A (100)-oriented slab of Au3Lu (~7 Å thick, outermost Au replaced by Ag) was studied in MVS, where its computed E_gap equals 0.00 eV.

A Cu dopant on a Pd site in Al3BaPd2 (P6/mmm) (substituted fraction x = 1/12) was studied in r2SCAN, where its D(E) averaged from about 0.4 eV below to about 0.4 eV above EF equals 0.574 states/eV per atom.

Within r2SCAN, AlN2Sc (Pmc2_1) (remark: doubtful: it relaxed to a cell whose proportions differ from the given one's by over 8%) is found to have a Voigt–Reuss–Hill shear modulus of 55.96 GPa, a Young's modulus (Voigt–Reuss–Hill average) of 150.2 GPa, a VRH Poisson's ratio of 0.342, a vL (polycrystal) of 8.277 km s⁻¹, a speed of sound (shear waves, polycrystal) of 4.053 km s⁻¹ and a ΘD (elastic) of 589.0 K.

A Te dopant on a S site in AlCu3S4 (I-42m) (substituted fraction x = 1/16) was studied in r2SCAN, where its a-axis lattice constant equals 5.252 Å, its lattice constant c equals 10.63 Å, its mean dopant-site bond length (CN = 4) equals 2.555 Å and its ΔV_atom/V_atom equals 2.360 %.

Within PBEsol, a S dopant on an O site (site 1 of 2) in Ba2FeO6Sr (I4/m) (substituted fraction x = 1/24) is found to have a D(E) averaged from about 0.4 eV below to about 0.4 eV above EF of 0.527 states/eV per atom, a spin polarization ratio near the Fermi energy of -44.28 %, a net spin magnetic moment per cell of 16 μ_B and a highest spin magnetic moment among all atomic sites of 2.243 μ_B.

The (10-10) surface of Ca3NiIn3Ge2 (P-62m) (6.3 Å film) was studied in r²SCAN+rVV10, where its D(E) averaged from about 0.2 eV below to about 0.2 eV above EF equals 0.829 states/eV per atom.

A Ta dopant on a Nb site (3-fold site) in niobium mononitride (NbN) (P-62m) (substituted fraction x = 1/18) was studied in HSE06, where its substitution energy equals -0.02 eV.

Within HSE06, a Se dopant on a Sb site (8-fold site) in BaSb2SnZn (Cc) (substituted fraction x = 1/12) is found to have a D(E) averaged from about 0.4 eV below to about 0.4 eV above EF of 0.140 states/eV per atom.